DFT results

When V2Ir3Ga in P4/mmm, no. 123 is calculated with LAK, the density of electronic states g(E) within roughly 0.2 eV on either side of the Fermi level is 0.786 states/eV per atom.
We ran PET-OMat-S (machine-learned potential) on Ba2LaRuO6 in P-1, no. 2 (at 8 gigapascals) (remark: not the ground state; doubtful: the cells may differ in a second way, such as a distortion that only some of them made, so their differences needn't come from the stated change) and found that its lowest zone-center optical phonon frequency (negative if imaginary) is 57.88 1/cm.
We ran DFT-PBEsol on CaZrBi2 in R-3m, no. 166 ([1-100] axis strained uniaxially by -1.2%) and found that its density of electronic states g(E) within roughly 0.2 eV on either side of the Fermi level is 0.283 states/eV per atom, its Fermi-surface average of vF is 5.778 10⁵ m/s, its strain-induced change in total energy is 0.644 meV/atom and its σ_uniaxial (tensile > 0) is -0.584 GPa.
We ran DFT-HSE06 on Na2Mg2Si2O7 in P-31m (remark: without LO-TO splitting) and found that its top zone-centre optical mode is 1110 1/cm.